Simulation summary

CaAg2 in Imma, -1.5% biaxial strain in the (010) plane; r2SCAN+D3(BJ)-ATM; calculated bandgap: 0.00 eV